First-principles data

With r²SCAN, we obtain for Na4MoO4(SO4) (space group F222) a mass density of 2.99 g/cm³, a formation energy ΔEcp relative to the most competing phases of 27 meV/atom and an atomization energy per atom of 4.62 eV/atom. Calculations on CsZn4As3 (space group P4/mmm) with r²SCAN yield a mass density of 5.52 g/cm³ and an atomization energy per atom of 2.30 eV/atom. Calculations on TiAsTe (space group Immm) with r²SCAN+rVV10 yield a mass density of 6.92 g/cm³, a formation energy ΔEcp relative to the most competing phases of -13 meV/atom, an atomization energy per atom of 4.29 eV/atom and a total DOS at the Fermi energy of 0.11 per eV per atom. Calculations on Fe3Co4S (space group Im-3m) with PBE yield a mass density of 7.77 g/cm³, a formation energy ΔEcp relative to the most competing phases of 265 meV/atom, an atomization energy per atom of 4.65 eV/atom and a total DOS at the Fermi energy of 0.75 per eV per atom. Calculations on Zr3Ti2Ga3 (space group P63/mcm) with PBE yield a mass density of 6.39 g/cm³, a formation energy ΔEcp relative to the most competing phases of -22 meV/atom, an atomization energy per atom of 5.14 eV/atom and a total DOS at the Fermi energy of 1.05 per eV per atom. Calculations on Si2O3ClF (space group P3) with r²SCAN+rVV10 yield a mass density of 2.03 g/cm³, a formation energy ΔEcp relative to the most competing phases of 30 meV/atom and an atomization energy per atom of 5.72 eV/atom. With r²SCAN, we obtain for Sr2CrTaO6 (space group I4/m) a mass density of 6.84 g/cm³, a formation energy ΔEcp relative to the most competing phases of -72 meV/atom and an atomization energy per atom of 6.37 eV/atom. With r²SCAN, we obtain for RbPbLu4Te4 (space group P-3m1) a mass density of 7.90 g/cm³, a formation energy ΔEcp relative to the most competing phases of 109 meV/atom, an atomization energy per atom of 4.19 eV/atom and a total DOS at the Fermi energy of 0.46 per eV per atom. With PBE, we obtain for DyNi2Si2 (space group I4/mmm) a mass density of 7.43 g/cm³, a formation energy ΔEcp relative to the most competing phases of -67 meV/atom and a total DOS at the Fermi energy of 0.64 per eV per atom. Calculations on SnGe9 (space group I-4) with r²SCAN yield a mass density of 5.36 g/cm³, a formation energy ΔEcp relative to the most competing phases of 17 meV/atom and an atomization energy per atom of 3.80 eV/atom. With r²SCAN+D4, we obtain for O4N3H9S2 (space group P1) a mass density of 1.69 g/cm³ and a formation energy ΔEcp relative to the most competing phases of 148 meV/atom. Calculations on CdSe (space group Pm-3m) with r²SCAN+rVV10 yield a mass density of 7.35 g/cm³, a formation energy ΔEcp relative to the most competing phases of 588 meV/atom, an atomization energy per atom of 2.15 eV/atom and a total DOS at the Fermi energy of 0.74 per eV per atom. In experiments on CdSe (P63mc), the density is 5.66 g/cm³ and the cohesive energy is 2.46 eV per atom (Born-Haber cycle). With r²SCAN+rVV10, we obtain for Mg2RuH6 (space group Fm-3m) a mass density of 3.62 g/cm³, a formation energy ΔEcp relative to the most competing phases of -103 meV/atom and an atomization energy per atom of 3.11 eV/atom. Calculations on BaRh2Ge2 (space group I4/mmm) with PBE yield a mass density of 7.51 g/cm³, a formation energy ΔEcp relative to the most competing phases of -160 meV/atom, an atomization energy per atom of 4.91 eV/atom and a total DOS at the Fermi energy of 0.25 per eV per atom. With r²SCAN+U, we obtain for Ba2VWO6 (space group R-3m) a mass density of 7.25 g/cm³ and a formation energy ΔEcp relative to the most competing phases of 50 meV/atom. With r²SCAN, we obtain for Lu2YFe3Al3 (space group R-3m) a mass density of 7.16 g/cm³ and a formation energy ΔEcp relative to the most competing phases of 32 meV/atom. Calculations on NaLiS2O7 (space group P1) with r²SCAN yield a mass density of 2.27 g/cm³, a formation energy ΔEcp relative to the most competing phases of 29 meV/atom and an atomization energy per atom of 4.32 eV/atom. Calculations on LiMnTiI6 (space group P312) with r²SCAN+U+rVV10 yield a mass density of 4.80 g/cm³ and a formation energy ΔEcp relative to the most competing phases of -3 meV/atom. With PBE, we obtain for Ti6GaPb (space group P-6m2) a mass density of 6.66 g/cm³, an atomization energy per atom of 4.82 eV/atom and a total DOS at the Fermi energy of 0.78 per eV per atom. With r²SCAN, we obtain for InMo4O6 (space group P4/mbm) a mass density of 7.35 g/cm³, a formation energy ΔEcp relative to the most competing phases of -2 meV/atom, an atomization energy per atom of 5.55 eV/atom and a total DOS at the Fermi energy of 0.36 per eV per atom. Calculations on Ta4Os2Ge3 (space group Ima2) with r²SCAN yield a mass density of 15.44 g/cm³, an atomization energy per atom of 6.96 eV/atom and a total DOS at the Fermi energy of 0.21 per eV per atom. With r²SCAN, we obtain for CsCuO (space group Cmcm) a mass density of 4.51 g/cm³ and a formation energy ΔEcp relative to the most competing phases of -59 meV/atom. Calculations on La2Be2O5 (space group Ima2) with r²SCAN yield a mass density of 6.13 g/cm³, a formation energy ΔEcp relative to the most competing phases of 164 meV/atom and an atomization energy per atom of 6.50 eV/atom. When La2Be2O5 (monoclinic, C2/c) is measured, the density is 6.061 g/cm³ (single crystal). With r²SCAN+rVV10, we obtain for Rb2CrCl4 (space group Cmce) a mass density of 3.06 g/cm³, a formation energy ΔEcp relative to the most competing phases of -8 meV/atom and an atomization energy per atom of 3.51 eV/atom. In experiments on Rb2CrCl4 (phase not stated), the density is 2.91 g/cm³. Calculations on Rb2Pt3Te4 (space group Fmmm) with r²SCAN yield a mass density of 7.17 g/cm³, a formation energy ΔEcp relative to the most competing phases of 23 meV/atom and an atomization energy per atom of 3.78 eV/atom. Calculations on layered perovskite Na2Eu2Ti3O10 with r²SCAN yield a mass density of 5.26 g/cm³, an atomization energy per atom of 5.94 eV/atom and a total DOS at the Fermi energy of 0.36 per eV per atom. With r²SCAN+rVV10, we obtain for BiPdO2Br (space group Cmcm) a mass density of 7.79 g/cm³, a formation energy ΔEcp relative to the most competing phases of 151 meV/atom and an atomization energy per atom of 3.70 eV/atom. With r²SCAN, we obtain for Rb2KScF6 (space group R3) a mass density of 3.17 g/cm³, a formation energy ΔEcp relative to the most competing phases of 35 meV/atom and an atomization energy per atom of 4.68 eV/atom. Calculations on Ag2Fe3O2F7 (space group Ima2) with r²SCAN+U yield a mass density of 5.10 g/cm³ and a formation energy ΔEcp relative to the most competing phases of 62 meV/atom. Calculations on ScIrS3 (space group R-3) with r²SCAN yield a mass density of 5.96 g/cm³ and an atomization energy per atom of 5.25 eV/atom. Calculations on Cs4PdSn4 (space group C2/c) with r²SCAN yield a mass density of 4.83 g/cm³, a formation energy ΔEcp relative to the most competing phases of -5 meV/atom and an atomization energy per atom of 2.64 eV/atom. With r²SCAN, we obtain for TlAgAlF5 (space group Amm2) a mass density of 5.73 g/cm³ and an atomization energy per atom of 4.25 eV/atom.